r2SCAN meta-GGA predicts that an O atom (bonded to 2 Ga and 1 Zn; 2.53 Å from the defect) at an O vacancy (charge +2; the missing O was bonded to 2 Ga and 1 Zn; nearest metals Zn at 1.8 Å, Ga at 2.2 Å, Ga at 2.3 Å, Zn at 2.9 Å and Zn at 3.4 Å) in InGaZnO4 in the amorphous state (remark: not checked against measurements; a learned potential made the glass; without the cell's charged background, about 0.2 eV higher per unit of positive charge; with the core hole its sign may differ) has an initial-state O 1s binding-energy shift (relative to its element's mean in the defect-free film) of 0.07 eV and an initial-state O 1s binding-energy shift (relative to the same atom without the defect) of -0.29 eV.
r2SCAN meta-GGA gives an O atom (neighbours Zn at 1.96 Å (which has 4 O), Zn at 1.99 Å (4 O), In at 2.05 Å (5 O); 3.53 Å from the defect) at an O vacancy (charge 0; the missing O was bonded to 2 In and 1 Ga; nearest metals Ga at 1.5 Å, In at 1.8 Å, Zn at 3.2 Å, In at 3.3 Å and Zn at 3.4 Å) in amorphous oxide with a metal composition of In:Ga:Zn = 5:1:6 (remark: not checked against measurements; a learned potential made the glass; includes a lasting rearrangement of the glass; with the core hole its sign may differ) an initial-state O 1s binding-energy shift (relative to its element's mean in the defect-free film) of -0.32 eV and an initial-state O 1s binding-energy shift (relative to the same atom without the defect) of -0.61 eV.
r2SCAN meta-GGA predicts that an O atom (bonded to 2 In and 2 Ga; to 1 In and 2 Ga without the defect; 2.87 Å from the defect) at an O vacancy (charge +2; the missing O was bonded to 2 In and 1 Ga; nearest metals In at 2.3 Å, Ga at 2.4 Å, In at 2.4 Å, In at 2.7 Å and Ga at 3.5 Å) in amorphous oxide with a metal composition of In:Ga:Zn = 2:1:1 (remark: not checked against measurements; a learned potential made the glass; includes a lasting rearrangement of the glass; without the cell's charged background, about 0.2 eV higher per unit of positive charge; with the core hole its sign may differ) has an initial-state O 1s binding-energy shift (relative to its element's mean in the defect-free film) of 0.06 eV and an initial-state O 1s binding-energy shift (relative to the same atom without the defect) of 0.43 eV.
r2SCAN meta-GGA predicts that an O atom (bonded to 2 Ga and 2 Zn; to 2 Ga and 1 Zn without the defect; 2.77 Å from the defect) at interstitial H (charge -1; as a hydroxyl; nearest metals Ga at 2.4 Å, Zn at 2.4 Å, Ga at 2.7 Å, Ga at 2.8 Å and Ga at 2.8 Å) in a-GaZnO (Ga:Zn = 1:1) (remark: not checked against measurements; a learned potential made the glass; metals trap two of the electrons, and in HSE06 such forms are almost never as stable as charge +1; includes a lasting rearrangement of the glass; without the cell's charged background, about 0.2 eV higher per unit of positive charge; with the core hole its sign may differ) has an initial-state O 1s binding-energy shift (relative to its element's mean in the defect-free film) of 0.17 eV and an initial-state O 1s binding-energy shift (relative to the same atom without the defect) of 0.07 eV.